[vdW-DF-C09] Hf2InC [R-3m, no. 166]: density of electronic states g(E) within roughly 0.4 eV on either side of the Fermi level = 0.280 states/eV per atom
[optPBE-vdW] CoMoAs2 [P63/mmc]: density of electronic states g(E) within roughly 0.4 eV on either side of the Fermi level = 0.505 states/eV per atom
[GGA-PBEsol] Sc2Pt2Pd2ZnCd [P-4m2, no. 115], (2,2) superlattice: density of electronic states g(E) within roughly 0.4 eV on either side of the Fermi level = 0.406 states/eV per atom
[r²SCAN] Cu2Al [Pnma, no. 62]: density of electronic states g(E) within roughly 0.4 eV on either side of the Fermi level = 0.232 states/eV per atom
[LDA] Nb4Se3S3 [Pm], 1 + 1 superlattice (remark: doubtful: the cell's symmetry or starting geometry may have kept it from a lower structure): density of electronic states g(E) within roughly 0.4 eV on either side of the Fermi level = 0.499 states/eV per atom
[MS0] CrAu5 [Cmmm]: density of electronic states g(E) within roughly 0.4 eV on either side of the Fermi level = 0.424 states/eV per atom, spin polarisation near the Fermi level = 22.10 %, largest on-site spin moment = 3.835 Bohr magnetons
[r²SCAN] Ni6SnSb [Fm-3m, no. 225], (1,1) superlattice: density of electronic states g(E) within roughly 0.4 eV on either side of the Fermi level = 0.622 states/eV per atom
[r²SCAN] Sc2NiRuGa2 [Pmma, no. 51], (2,2) superlattice: density of electronic states g(E) within roughly 0.4 eV on either side of the Fermi level = 0.723 states/eV per atom
[HISS] BaScN3 [Pm-3m, no. 221]: density of electronic states g(E) within roughly 0.4 eV on either side of the Fermi level = 0.840 states/eV per atom
[r²SCAN+rVV10] CoNi3S4 [P-43m, no. 215]: density of electronic states g(E) within roughly 0.4 eV on either side of the Fermi level = 0.647 states/eV per atom, spin polarisation near the Fermi level = 32.04 %, largest on-site spin moment = 1.457 Bohr magnetons, orbital part of the moment on the most strongly magnetic element = 0.025 Bohr magnetons
[vdW-DF2] TaCuNiPd [Pmm2, no. 25], (2,2) superlattice: density of electronic states g(E) within roughly 0.4 eV on either side of the Fermi level = 0.583 states/eV per atom
[r²SCAN] CrFeNi8 [P4/m], 1 + 1 superlattice: density of electronic states g(E) within roughly 0.4 eV on either side of the Fermi level = 1.100 states/eV per atom, spin polarisation near the Fermi level = -36.32 %, largest on-site spin moment = 3.111 Bohr magnetons
[rMS-RPBEl] NbVC2 [Pmmn, no. 59], (2,2) superlattice: density of electronic states g(E) within roughly 0.4 eV on either side of the Fermi level = 0.473 states/eV per atom
[LDA] AgAu [P4/mmm, no. 123], (3,3) superlattice: density of electronic states g(E) within roughly 0.4 eV on either side of the Fermi level = 0.271 states/eV per atom
[LDA (VWN)] Fe6AlGa [P4/mmm], 1 + 1 superlattice: density of electronic states g(E) within roughly 0.4 eV on either side of the Fermi level = 1.111 states/eV per atom, spin polarisation near the Fermi level = -11.50 %, largest on-site spin moment = 2.340 Bohr magnetons
[WC] InSnBi [P3m1]: density of electronic states g(E) within roughly 0.4 eV on either side of the Fermi level = 0.521 states/eV per atom